With HSE06 on r2SCAN geometries, we obtain for a Zn atom (bonded to 4 O; 3.18 Å from the defect) at interstitial H (charge +1; as a hydroxyl; nearest metals Zn at 2.3 Å, Zn at 2.5 Å, In at 2.6 Å, In at 2.9 Å and Zn at 2.9 Å) in amorphous In-Zn oxide (In:Zn = 1:3) (remark: such values missed their lab check; a learned potential made the glass; includes a lasting rearrangement of the glass) a quadrupole coupling C_Q of ⁶⁷Zn of -10.3 MHz. With LAK on r2SCAN geometries, we obtain for a Zn atom (bonded to 4 O; 3.89 Å from the defect) at an O vacancy holding two H (charge 0; as two H on metals; the missing O was bonded to 1 In, 1 Ga and 2 Zn; nearest metals In at 2.1 Å, Zn at 2.1 Å, Zn at 2.1 Å, Ga at 2.5 Å and Zn at 3.4 Å) in amorphous oxide with a metal composition of In:Ga:Zn = 1:1:2 (remark: such values missed their lab check; a learned potential made the glass) a quadrupole coupling C_Q of ⁶⁷Zn of 23.1 MHz. With HSE06 on r2SCAN geometries, we obtain for a Zn atom (bonded to 4 O; 2.84 Å from the defect) at interstitial H (charge -1; as H on metal; nearest metals Zn at 1.7 Å, In at 1.8 Å, Zn at 2.7 Å, Zn at 2.8 Å and Zn at 3.0 Å) in amorphous In-Ga-Zn oxide (In:Ga:Zn = 2:1:3) (remark: such values missed their lab check; a learned potential made the glass; usually not the lowest form at this charge; includes a lasting rearrangement of the glass) a quadrupole coupling C_Q of ⁶⁷Zn of 24.7 MHz. With LAK on r2SCAN geometries, we obtain for a Zn atom (neighbours O at 1.95, 1.95 and 2.08 Å; H at 1.61 Å; nearest metal Zn at 2.72 Å; 1.61 Å from the defect) at interstitial H (charge -1; as H on metal; nearest metals Zn at 1.6 Å, Zn at 1.6 Å, In at 2.9 Å, In at 2.9 Å and In at 3.2 Å) in indium zinc oxide (amorphous, 1 In per 1 Zn) (remark: such values missed their lab check; a learned potential made the glass; usually not the lowest form at this charge; includes a lasting rearrangement of the glass; the sign means little, as η is near 1) a quadrupole coupling C_Q of ⁶⁷Zn of 22.4 MHz and a field-gradient asymmetry η of 0.93. With LAK on r2SCAN geometries, we obtain for a Zn atom (bonded to 4 O and 1 H; to 4 O without the defect; 1.76 Å from the defect) at interstitial H (charge -1; as H on metal; nearest metals Ga at 1.6 Å, Zn at 1.8 Å, Ga at 3.0 Å, Ga at 3.1 Å and Ga at 3.2 Å) in gallium zinc oxide (amorphous, 2 Ga per 1 Zn) (remark: such values missed their lab check; a learned potential made the glass; usually not the lowest form at this charge; includes a lasting rearrangement of the glass) a quadrupole coupling C_Q of ⁶⁷Zn of 20.5 MHz. With HSE06 on r2SCAN geometries, we obtain for a Zn atom (bonded to 4 O; 2.03 Å from the defect) at an O vacancy (charge +2; the missing O was bonded to 1 Ga and 3 Zn; nearest metals Zn at 2.0 Å, Zn at 2.5 Å, Zn at 2.8 Å, Zn at 2.8 Å and Ga at 3.0 Å) in amorphous oxide with a metal composition of In:Ga:Zn = 1:3:6 (remark: such values missed their lab check; a learned potential made the glass; includes a lasting rearrangement of the glass) a quadrupole coupling C_Q of ⁶⁷Zn of 36.2 MHz. Calculations on a Zn atom (bonded to 4 O at 1.91 to 2.04 Å) in amorphous Ga-Zn oxide (Ga:Zn = 1:2) (defect-free, quenched sample 3) with LAK on r2SCAN geometries (remark: such values missed their lab check; a learned potential made the glass) yield a quadrupole coupling C_Q of ⁶⁷Zn of 16.2 MHz. Calculations on a Zn atom (bonded to 5 O at 2.00 to 2.40 Å) in indium zinc oxide (amorphous, 1 In per 5 Zn) (defect-free, quenched sample 5) with r2SCAN with semicore states (remark: such values missed their lab check; a learned potential made the glass) yield a quadrupole coupling C_Q of ⁶⁷Zn of -11.8 MHz. Calculations on a Zn atom (bonded to 4 O; 3.94 Å from the defect) at interstitial H (charge -1; as H on metal; nearest metals Ga at 1.6 Å, Zn at 1.8 Å, Ga at 2.8 Å, Ga at 2.9 Å and In at 3.1 Å) in amorphous oxide with a metal composition of In:Ga:Zn = 1:4:1 with LAK on r2SCAN geometries (remark: such values missed their lab check; a learned potential made the glass; usually not the lowest form at this charge; includes a lasting rearrangement of the glass) yield a quadrupole coupling C_Q of ⁶⁷Zn of 27.3 MHz. Calculations on a Zn atom (bonded to 5 O at 1.99 to 2.23 Å) in amorphous oxide with a metal composition of In:Ga:Zn = 2:3:1 (defect-free, quenched sample 7) with r2SCAN with semicore states (remark: such values missed their lab check; a learned potential made the glass) yield a quadrupole coupling C_Q of ⁶⁷Zn of 11.5 MHz. With LAK on r2SCAN geometries, we obtain for a Zn atom (bonded to 5 O; to 6 O without the defect; 2.29 Å from the defect) at an O vacancy with one H 2.9 Å away (charge -1; as H on metal; the missing O was bonded to 4 Zn; the metals nearest to the vacant site are Zn at 1.5 Å, Zn at 1.6 Å, Zn at 1.8 Å, Zn at 2.3 Å and Zn at 3.2 Å) in indium zinc oxide (amorphous, 1 In per 2 Zn) (remark: such values missed their lab check; a learned potential made the glass; it may ionize in a larger cell; metals trap two of the electrons, and in HSE06 such forms are almost never as stable as charge +1) a quadrupole coupling C_Q of ⁶⁷Zn of -20.5 MHz. Calculations on a Zn atom (bonded to 5 O; 3.07 Å from the defect) at interstitial H (charge +1; as a hydroxyl; nearest metals In at 2.7 Å, In at 2.7 Å, In at 2.9 Å, Zn at 3.1 Å and In at 3.1 Å) in amorphous oxide with a metal composition of In:Ga:Zn = 10:1:1 with LAK on r2SCAN geometries (remark: such values missed their lab check; a learned potential made the glass) yield a quadrupole coupling C_Q of ⁶⁷Zn of -29.3 MHz.